First-principles data

crystal	space group	system	theory	remark	result
MgTiSc2N	P4/mmm	-	PET-OMat-S (machine-learned potential)	-	volume 17 Å³ per atom
AlCs2Br5	P4/mmm	-	HSE	-	lowest optical phonon at the zone centre (negative if imaginary) -128.5 cm⁻¹
BiCaBaF	P4/nmm	-	r²SCAN	-	lowest optical phonon at the zone centre (negative if imaginary) 40.62 cm⁻¹
Si5C	P3m1	-	r²SCAN	-	volume 17 Å³ per atom
PbCs2Se2O8	R-3m	-	r²SCAN	-	formation energy -1.3 eV per atom
PdLaSb	F-43m	-	GGA-PBEsol	doubtful	static dielectric constant 21
Ga3InP2Sb2	R3m	sheared by +4.5% between the [11-20] and [1-100] axes	GGA-PBEsol	without LO-TO splitting	highest zone-center phonon 349 cm⁻¹
Ca2FeO2F2	I4/mmm	-	GGA-PBEsol	doubtful; without LO-TO splitting	highest zone-center phonon 609 cm⁻¹
Ta10MoW	C2/m	-	r²SCAN	-	volume 18 Å³ per atom
Zn6S2SeTe3	P3m1	-	PET-OMat-S (machine-learned potential)	-	lowest optical phonon at the zone centre (negative if imaginary) 26.38 cm⁻¹; mean lattice thermal conductivity at 300 K 5.337 W/(m K); lattice thermal conductivity across the c axis at 300 K 5.596 W/(m K); lattice thermal conductivity along the c axis at 300 K 4.819 W/(m K); mean lattice thermal conductivity at 300 K with a single isotope of each element 5.477 W/(m K)
ZnMgSrSi2	I-4m2	-	SevenNet-l3i5 (machine-learned potential)	-	formation energy -0.3 eV per atom
Sc2Ag2S3Se	C2	-	HSE	-	calculated smallest direct gap 3.065 eV
Ni5MnPtFe	P4/mmm	-	PBEsol+DMFT	-	largest lasting moment of a d shell in the paramagnet 3.600 μB; largest instantaneous moment of a d shell 3.755 μB
V2Ca3O8	C2/m	-	r²SCAN	-	volume 13 Å³ per atom
Mg2BiS	R-3m	-	GGA-PBEsol	-	lowest optical phonon at the zone centre (negative if imaginary) 89.98 cm⁻¹
CuAu I	-	-	HSE	-	calculated band gap 0.0 eV